Calculated properties

compound; symmetry; functional; shear modulus [GPa]; Young's modulus [GPa]; Poisson ratio; density [g/cm³]; hydrostatic bulk modulus [GPa]; universal anisotropy index
MnNi6Al5; Cmmm, no. 65; DFT-r2SCAN; 75.5; 197; 0.31; 6.34; 172; 3.1
AgNi2VS4; P-42m, no. 111; DFT-r2SCAN; 13.8; 37.3; 0.35; 4.05; 40.0; 5.1
Ca2Au3Ge; Pmm2, no. 25; DFT-r2SCAN; 26.9; 71.2; 0.32; 9.33; 57.8; 0.77
GdMg2Cu9; P6_3/mmc, no. 194; DFT-r2SCAN; 46.4; 122; 0.32; 7.52; 112; 0.03
RbKHg2As2; P-3m1, no. 164; r²SCAN+rVV10; 19.5; 48.6; 0.24; 6.20; 26.3; 1.1
C10H18N2NiO8; P2_1/c, no. 14; r²SCAN+rVV10; 10.5; 27.0; 0.29; 1.69; 19.5; 1.1
CaBe2N2; I4/mcm, no. 140; DFT-r2SCAN; 69.8; 176; 0.26; 2.73; 99.3; 3.5
ZrCoNi2; P4/mmm; DFT-r2SCAN; 94.3; 241; 0.28; 8.68; 180; 0.32
ordered Cr2Ga0.5Al0.5; P4/mmm, no. 123; DFT-r2SCAN; 108; 242; 0.12; 6.29; 105; 0.41
LiBrO4·H2O; C2/c, no. 15; DFT-r2SCAN; 17.2; 42.9; 0.24; 2.86; 27.4; 0.15
Mg2Rh4GaSn; P4/mmm, no. 123; DFT-r2SCAN; 92.3; 234; 0.27; 9.17; 170; 0.05
SrAg2Ga2; I4/mmm, no. 139; DFT-r2SCAN; 20.2; 54.6; 0.35; 6.72; 62.0; 1.5
LaAu2Ge2; I4/mmm, no. 139; DFT-r2SCAN; 37.6; 100; 0.33; 10.7; 99.4; 0.50
Sr2HfRuO6; Fm-3m, no. 225; DFT-r2SCAN; 88.9; 230; 0.29; 7.05; 183; 0.54
Ca3NiIn3Ge2; P-62m, no. 189; DFT-r2SCAN; 43.2; 105; 0.21; 5.52; 61.1; 0.25
TaVW2S8; Pmm2, no. 25; r²SCAN+rVV10; 35.9; 89.0; 0.24; 6.47; 42.2; 6.9
Au5Si; P1, no. 1; DFT-r2SCAN; 24.5; 68.1; 0.39; 15.1; 98.9; 1.2
Sr2Cu5F14; C2/c; DFT-r2SCAN; 12.3; 34.9; 0.41; 4.86; 65.6; 27
Zr4GeC2Sb; P-6m2; DFT-r2SCAN; 70.6; 183; 0.29; 7.01; 146; 0.63
Ca2ScPd3; P4/mmm, no. 123; DFT-r2SCAN; 27.9; 74.0; 0.33; 6.06; 72.1; 0.06
HfCu3Si2; C2/m, no. 12; DFT-r2SCAN; 61.6; 163; 0.32; 8.52; 153; 1.0
Ba5Ti2N6; P-1, no. 2; DFT-r2SCAN; 31.5; 81.1; 0.29; 5.51; 63.0; 0.35
La2PtZn; P2_1/m, no. 11; DFT-r2SCAN; 13.1; 36.6; 0.40; 8.47; 59.1; 2.7
Cu2MgO4; Cmcm, no. 63; DFT-r2SCAN; 87.5; 227; 0.30; 5.59; 186; 0.67